When CsRb3Gd4S8 (No. 166) (with the lattice vectors of CsRb3Gd4Se8) is calculated with HSE06, the computed band gap is 3.14 eV.

When corundum-type Mg4Ta2O9 (P-3c1) (+2% biaxial strain in the (11-20) plane) is calculated with r2SCAN0, the computed band gap is 7.03 eV.

When Zr2CuAsP (P3m1) (at 7.5 GPa) is calculated with HSE06, the computed band gap is 0.00 eV.

When AlGaSSe2 (Cm) (Cm order with 57% unlike pairs) is calculated with HSEsol, the computed band gap is 2.59 eV.

We ran vdW-DF2 on AlCu5 (No. 10) and found that its computed band gap is 0.00 eV.

When MnCo2B4 (Immm) (spins parallel) is calculated with r2SCAN, the computed band gap is 0.00 eV.

We ran HSE06 on UCu2P2 (No. 164) (+2.25% biaxial strain parallel to (10-10)) and found that its computed band gap is 0.00 eV.

When SrIr2Si2 (No. 139) (ε_[100] = +1.5%, uniaxial) is calculated with HSEsol, the computed band gap is 0.00 eV.

When HfPt6Al (Amm2) is calculated with HSE06, the computed band gap is 0.00 eV.

We ran r2SCAN on In4P2NSb (No. 25) and found that its computed band gap is 0.00 eV.

We ran HSE06 on ordered Hg0.5Zn0.5Se (No. 1) (Cm-type order, 58% pairs of dissimilar atoms) and found that its computed band gap is 0.95 eV.

We ran HSE12 on S2As2O9 (No. 14) (external pressure of 1 GPa) and found that its computed band gap is 6.45 eV.

When ordered HfSe0.5S0.5 (No. 164) is calculated with r2SCAN+rVV10, the computed band gap is 0.00 eV.

When Ba4Hf3S10 (I4/mmm) is calculated with HSE06, the computed band gap is 1.46 eV.

We ran evGW0@PBEsol on ordered Sr0.5Ca0.5O2 (No. 12) and found that its computed band gap is 5.42 eV.

We ran revM06 on C18H4F4N4S4 (No. 2) (external pressure of 3 GPa) and found that its computed band gap is 3.07 eV.

When C6H6INO (No. 4) (external pressure of 1 GPa) is calculated with RS-DDH, the computed band gap is 5.41 eV.

When Na2Li2SeTe (No. 99) is calculated with HSE06, the computed band gap is 2.86 eV.

When C9H8BrNO (No. 2) is calculated with r2SCAN+D3(BJ), the computed band gap is 3.03 eV.

When TaCo6Ti5 (Cmmm) (at 10 GPa) is calculated with mTASK, the computed band gap is 0.00 eV.

We ran PBEsol+DMFT on ZrMn2Pd9 (P4/mmm) (-1.2% uniaxial strain along [100]) and found that its computed band gap is 0.00 eV.

We ran B1WC on SnAs4Se7 (No. 164) (ε_[11-20] = -1.2%, uniaxial) and found that its computed band gap is 0.73 eV.

We ran HSE06 on TiRh4Zn2Ge (P4/mmm) (P4/mmm order with 33% unlike pairs) and found that its computed band gap is 0.00 eV.

We ran r2SCAN on GdCuSi (No. 194) (biaxially strained by -4.5% in the (10-10) plane, cell otherwise fixed) and found that its computed band gap is 0.00 eV.